{"formula": "RbCuTeO₃", "sg": "P2₁/m", "case": "temperature: 300", "xc": "Boltzmann equation in PET-MAD, on a structure that the potential relaxed and DFT didn't", "share of the lattice thermal conductivity that is tunnelling between modes at 300 K by the Boltzmann equation in a learned potential [%]": 25, "share of the heat-carrying phonons' scattering that is by four-phonon collisions at 300 K by the Boltzmann equation in a learned potential [%]": 23, "free path beyond which half of the heat is carried at 300 K by the Boltzmann equation in a learned potential [nm]": 3.2}
{"formula": "CaZnAsF", "sg": "R3̄m", "case": "temperature: 300", "xc": "Boltzmann equation in PET-MAD, on a structure that the potential relaxed and DFT didn't", "share of the lattice thermal conductivity that is tunnelling between modes at 300 K by the Boltzmann equation in a learned potential [%]": 8, "share of the heat-carrying phonons' scattering that is by four-phonon collisions at 300 K by the Boltzmann equation in a learned potential [%]": 8, "free path beyond which half of the heat is carried at 300 K by the Boltzmann equation in a learned potential [nm]": 21.7}